First-principles data

According to optB88-vdW//rev-vdW-DF2, loss of a C atom from CCN* to the Al/Ir-terminated IrAl(110) surface, leaving CN* + C* (remark: not checked against measurements) has a reaction energy at infinite separation of the adsorbed species of 0.05 eV.
According to harmonic transition-state theory on optB88-vdW//rev-vdW-DF2, CH2NCH2(a) → CH2NCH(a) + H(a) on CoAl(110)-Al/Co (remark: the same calculation in rev-vdW-DF2 missed its lab check on barriers) has a log10(k1/s⁻¹), forward step, T = 200 °C of 7.4, a log10(k1/s⁻¹), forward step, T = 300 °C of 8.4, a log10(k1/s⁻¹), forward step, T = 400 °C of 9.1 and a log10 of the reverse rate constant in s⁻¹ at 300 °C, per site at unit coverages of 6.1.
At the ωB97X-D3(BJ) level, the gas-phase insertion RhH(CO)4 + SiH2 → Rh(SiH3)(CO)4 shows a q_Hirshfeld(Rh) in the product of 0.15 e and a q_Hirshfeld(Si) in the product of 0.13 e.
According to PBEsol, a Mg_Ti center in α-Ti (remark: this method missed its lab check) has a relaxation volume of 2.8 Å3, a slope of the defect formation energy versus biaxial strain in the (001) plane (tensile positive) of -13 meV/% and a formation energy change per unit tensile strain under [100] uniaxial stress of -4 meV/%.
At the RPBE + a wind-force scattering model level, the exchange of a host Si atom with a neighboring Si vacancy in PdSi (Pnma) (jump vector (0, -1, 0) in fractional coordinates, jump length 3.45 Å) (remark: the same calculation in r2SCAN missed its lab check; its sign is often wrong in transition metals; the jump passes through an intermediate minimum) shows an electromigration wind-force coefficient K, Z*_wind × ρ, with j parallel to the jump vector (negative = force in the direction of electron flow) of -150 μΩ·cm.
At the RPBE//rev-vdW-DF2 level, cyclo[CH(SiCl2)CHCHCHCH] adsorbed on Si-terminated ZrSi2(021) (axes c < a < b) (remark: the same calculation in rev-vdW-DF2 missed its lab check) shows a ΔE_form (ref. HCl(g), SiH4(g), CH4(g), H2(g)) of 5.34 eV.
According to RPBE, SiC (P6_3mc) (4H, biaxial tension, εxx = εyy, σzz = 0, z ⊥ (10-10)) (remark: past the first instability in r2SCAN) has an average in-plane true stress at 16% biaxial strain of 41.4 GPa, an average in-plane true stress at 18% biaxial strain of 41.8 GPa, an average in-plane true stress at 20% biaxial strain of 41.7 GPa and an average in-plane true stress at 22% biaxial strain of 40.8 GPa.
According to PBEsol (partly with r2SCAN force constants) + T-matrix and Boltzmann transport, a Nb_Ga center in monoclinic Ga2O3 (octahedrally coordinated Ga site, q = +2, defect density 1e20 cm⁻³, without phonon-carrier scattering) (remark: the same calculation in r2SCAN missed its lab check on dopants that give free carriers) has a mean inverse phonon lifetime at 1.5 THz from the defect mass difference alone of 0.061 ns⁻¹, a mean inverse phonon lifetime at 2 THz from the defect mass difference alone of 0.26 ns⁻¹, a mean inverse phonon lifetime at 3 THz from the defect mass difference alone of 1.9 ns⁻¹, a mean inverse phonon lifetime at 4 THz from the defect mass difference alone of 7.7 ns⁻¹ and a mean inverse phonon lifetime at 6 THz from the defect mass difference alone of 4.3 ns⁻¹.
At the ωB97M-V without VV10//ωB97X-D3(BJ) level, gaseous tBuI (name: tert-butyl iodide) (remark: not checked against measurements) shows a rotationally averaged electronic polarisability in the static limit of 13.0 Å3.
At the PBEsol at r2SCAN's lattice level, H_i-H_i in ordered Hf0.5Zr0.5O2 (Pc) (polar orthorhombic phase, Hf and Zr in alternate (001) planes, charge 0, C1 symmetry, local vibrational mode: the 2nd highest of 4, a rattling of H2 mixed with its rotation, which is far from harmonic) shows a harmonic wavenumber ν̃ of 1177 1/cm.
According to LAK on r2SCAN geometries, an O atom (bonded to 1 Ga and 3 Zn; 3.65 Å from the defect) at an O vacancy (charge 0; the missing O was bonded to 2 Ga and 2 Zn; nearest metals Ga at 1.2 Å, Zn at 1.8 Å, Zn at 1.9 Å, Ga at 2.6 Å and Ga at 2.9 Å) in amorphous InGaZnO4 with a low mass density of 5.53 g cm⁻³ (remark: such values missed their lab check; a learned potential made the glass) has an electric quadrupole coupling constant C_Q of the O-17 nucleus of -1.23 MHz.
According to r2SCAN ΔSCF, O_N-O_N in sinoite (Si2N2O) (charge -2, atom: Si with 1 O at 1.67 Å and 2 N at 1.78 to 1.82 Å, 1.7 Å from the defect) (remark: such values missed their lab check; the frozen core may make Si's shifts 10 to 20% too large) has a Si 2p core-level shift relative to the perfect crystal of -3.00 eV, an initial-state contribution to the Si 2p core-level shift relative to the perfect crystal of -2.48 eV and a final-state term of the Si 2p CLS (referenced to the defect-free bulk) of -0.52 eV.
At the RPBE//rev-vdW-DF2 level, AlCl* and N(CH3)2* formation from Al(N(CH3)2)Cl* on the RhAl(110) surface terminated by aluminum and rhodium (remark: this method puts whole depositions too far uphill) shows a reaction energy at infinite separation of the adsorbed species of 0.56 eV.
At the r²SCAN level, an O atom (bonded to 3 In; 3.43 Å from the defect) at an O vacancy holding two H (charge +2; as one H on metal and a hydroxyl; the missing O was bonded to 4 In; nearest metals In at 1.9 Å, In at 2.2 Å, In at 2.3 Å, In at 2.5 Å and In at 3.7 Å) in amorphous In2O3 (remark: not checked against measurements; a learned potential made the glass; without the cell's charged background, about 0.2 eV higher per unit of positive charge; with the core hole its sign may differ) shows an O 1s XPS binding energy shift (initial-state approximation) referenced to the mean of all O sites in the defect-free film of -0.01 eV and a change in the atom's initial-state O 1s binding energy on introducing the defect of 0.08 eV.
According to scalar-relativistic r2SCAN, an isolated pair of neutral Sn and Hf atoms (lowest electronic state found) has a highest occupied molecular orbital energy at a separation of 0.4 Å of -4.91 eV, a highest occupied molecular orbital energy at a separation of 0.45 Å of -4.28 eV, a highest occupied molecular orbital energy at a separation of 0.5 Å of -4.03 eV, a highest occupied molecular orbital energy at a separation of 0.6 Å of -4.13 eV, a highest occupied molecular orbital energy at a separation of 0.7 Å of -4.08 eV and a highest occupied molecular orbital energy at a separation of 0.8 Å of -4.33 eV.
According to rev-vdW-DF2//r2SCAN+rVV10, the reaction [CH3S]* + HfCl4 → Cl* + [CH3S]HfCl3 at a full inhibitor layer of methanethiol (bound by MeSH → CH3S* + ½ H2; 6.3 per nm²) on pristine Ru(0001) (A = 1.57 nm² per cell) (remark: not checked against measurements; a higher saddle may lie on the way; from a constrained structure, not a true saddle) has an energy of the transition state with respect to the separated reactants of -0.14 eV and an energy barrier with respect to the adsorbed state of 0.61 eV.